Within LAK on r²SCAN geometries, an O atom (bonded to 2 Ga and 1 Zn; 2.72 Å from the defect) at two interstitial H from a split H2 (charge 0; as one H on metal and a hydroxyl; the metals nearest to either H are Ga at 1.6 Å, Ga at 2.4 Å, Ga at 2.5 Å, Zn at 2.8 Å and Ga at 3.0 Å) in amorphous ternary oxide containing gallium and zinc in a mole ratio of 5 to 1 (remark: such values missed their lab check; a learned potential made the glass) is found to have a ¹⁷O quadrupolar coupling constant C_Q of 5.21 MHz.